Simulation summary

- bare (100)-oriented germanium surface with asymmetric dimers in a primitive (2×2) pattern, O atom (in MoO2; bonded to Mo) of the adsorbed product of the step MoO2Cl* → MoO2* + Cl* (earlier: MoO2Cl2 dissociates at its bond to Cl), coverage 0.78 per nm²: r2SCAN ΔSCF on r2SCAN+rVV10 geometries (remark: its lab check passed, but had no case like this; the product may have lower forms; less sure, as electrons probably drifted into a level that the hole pulls down) core-level O 1s binding energy (from the vacuum level of the adsorbate-free surface, calibrated to one measured line) 534.84 eV
- the gas-phase dissociation MgH(NiPr2)⁻ → Mg(NiPr2)⁻ + H: ωB97M-V//ωB97X-D3(BJ) (remark: not checked against measurements; the ion is at best metastable) dissociation energy at 0 K 2.00 eV